Simulation summary

Crystal & System & Theory & Remark & Activation energy from the adsorbed reactant [eV] & Difference in gas-referenced transition-state energy between the covered and clean surfaces (covered − clean) [eV] \\
\hline
reaction (CH3)2NNH2* → N(CH3)2* + NH2* on Mo(110) precovered with 4.5 N(CH3)2 per nm² & cell cross-section 1.12 nm^2 & optB88-vdW//rev-vdW-DF2 & the same calculation in rev-vdW-DF2 missed its lab check on clean surfaces' barriers; the layer rearranges into a higher form than its reference, and a lower one may exist; only an estimate, as no saddle converged & 0.52 & 1.42 \\